First-principles data

* methylated amorphous SiO2 with 2.8 × 10¹⁴ Si-CH3/cm² and 1.4 × 10¹⁴ OH/cm² (SiOCH model), reaction O-H* + SiMe2(tBu)(NMe2) → O-SiMe2(tBu)* + HNMe2 (SiMe2(tBu)(NMe2) = (tert-butyl)(dimethylamino)dimethylsilane), 1.45 nm² cell: HSE06-D3(BJ)//r2SCAN+rVV10 (remark: not checked against measurements; one patch of a glass that a learned potential made; the slab may have a lower form) final-state energy with products adsorbed, relative to reactants at infinite separation -1.58 eV, ΔE_rxn (separated reactants → separated products) -1.13 eV, gaseous product desorption energy 0.45 eV
* surface reaction CH3C(O)O_ads → CH2C(O)O_ads + H_ads on single-crystal Ru(10-11): r2SCAN+rVV10//rev-vdW-DF2 (remark: the same calculation in rev-vdW-DF2 missed its lab check) activation energy from the adsorbed reactant 0.60 eV